First-principles data

Task: estimate the r2SCAN+U result for MgMn$_{2}$O$_{4}$ (I4$_{1}$/a) (temperature: 300 K).
Answer: lattice component of thermal conductivity (κ$_{l}$) 16 W/m-K, isotopically pure κ$_{ph}$ 16 W/m-K, κ$_{lat}$ (grain size 100 nm) 8.8 W/m-K, lattice heat diffusivity 5.5 mm²/s, C$_{V}$ 2.88 MJ/(m³ K) and heat-capacity-weighted mean anharmonic linewidth relative to frequency (%) 1.2